DFT results

a-SiO2 with an OH site density of 4.1 sites/nm², reaction [C2H5O]* + MoCl5 → Cl* + [C2H5O]MoCl4 at a full inhibitor layer of ethanol (bound by EtOH + OH* → C2H5O* + H2O; 3.4 per nm²), less one molecule per cell,, 1.45 nm² surface unit cell, gas-phase pressure of 10 Pa
functional: transition-state theory on rev-vdW-DF2//r²SCAN+rVV10
remark: not checked against measurements; one patch of a glass that a learned potential made; the slab has a lower form; with estimated vibrations
log k (base 10, k in s⁻¹) for the surface reaction from the adsorbed state at 400 °C: 2.6